First-principles data

Crystal & Symmetry & Case & Functional & Remark & Formation energy [eV per atom] \\
\hline
NbAl$_5$ & P6$_3$22 & - & DFT (PBEsol) & - & -0.2 \\
Ta$_2$SnPbS$_4$ & P$\bar{3}$m1 & superlattice with 1/1 periodicity & DFT (PBEsol) & - & -1.0 \\
GeCAs2O & Cc & - & MACE-MPA-0 (machine-learned potential) & - & 0.0 \\
WNbMo$_2$ & Fm$\bar{3}$m & - & DFT (PBE) & - & -0.1 \\
TiMoN$_2$ & P$\bar{6}$m2 & - & DFT-LDA & - & -1.4 \\
Co$_2$NiPtSi$_4$ & Pmm2 & superlattice with 2/2 periodicity & DFT (PBEsol) & - & -0.6 \\
Mo$_2$W$_2$S$_4$Se$_3$Te & Pm & superlattice with 1/1 periodicity & DFT-LDA & doubtful: it includes the strain energy of another functional's geometry & -0.8 \\
Ga$_2$AlInO$_6$ & Cm & superlattice with 1/1 periodicity & LAK & doubtful: it includes the strain energy of another functional's geometry & -2.4 \\
In2Te3 & - & sheet & PBE+D3(BJ) & - & -0.1 \\
CrNi$_3$ & Pmmn & - & DFT (r2SCAN) & not the ground state; doubtful: it includes the strain energy of another functional's geometry & 0.1 \\
NaLaTiSnO$_6$ & P4/mmm & superlattice with 2/2 periodicity & DFT (PBE) & doubtful: it includes the strain energy of another functional's geometry & -2.5 \\
Sn2Pb2Se2TeS & P4/mmm & 2 + 2 superlattice & PET-OMat-S (machine-learned potential) & - & -0.4 \\